Calculations on SnZn2S3 (P3m1, No. 156) with HSE06@PBE yield a theoretical smallest direct gap of 1.589 eV.

Calculations on RbAgCl2 (P4/mmm, No. 123) with GGA-PBE yield a theoretical smallest direct gap of 2.447 eV.

Calculations on K3ScF2Cl4 (I4/mmm, No. 139) with GGA-PBE yield a theoretical smallest direct gap of 4.261 eV.

With GGA-PBEsol, we obtain for TiC2O6 (C222, No. 21) a theoretical smallest direct gap of 2.865 eV.

Calculations on SnGe5Se2Te4 (Cm) (-2% uniaxial strain along [001]) with HSE06@PBE yield a theoretical smallest direct gap of 0.789 eV.

With r²SCAN, we obtain for Li3Ag2F5 (Immm, No. 71) (+1.6% (001) biaxial strain) a theoretical smallest direct gap of 1.812 eV.

Calculations on cubic double perovskite Sr2ZnMoO6 (at 2.5 GPa) with TPSS yield a theoretical smallest direct gap of 2.401 eV.

With r2SCAN+D3(BJ), we obtain for K2SnGeI6 (Pm) a theoretical smallest direct gap of 2.332 eV.